C10H13Cl3S2Se (P-1, no. 2) | r2SCAN+rVV10 shifted to the HSE06 gap | static index of refraction (electronic only): 1.88 | high-frequency relative permittivity: 3.53 | refractive index at 589 nm: 1.93 | long-wavelength birefringence: 0.224 | optical birefringence at 589 nm: 0.255 | Abbe coefficient: 22
LaCo2GaC (Cmcm, no. 63) | DFT (r2SCAN) | average net Bader charge per La atom: 1.62 e | average net Bader charge per Co atom: -0.11 e | average net Bader charge per Ga atom: -0.22 e | average net Bader charge per C atom: -1.18 e
gadolinium metaborate (C2/c, no. 15) | DFT (r2SCAN) | calculated direct-gap volume deformation potential a_V: -7.71 eV | volume scaling exponent of the magnetic moment: 0.01 | bulk modulus: 124 GPa
BaCu2Te2 (Pnma, no. 62) | hybrid DFT (HSE06) | calculated electronic band gap: 1.23 eV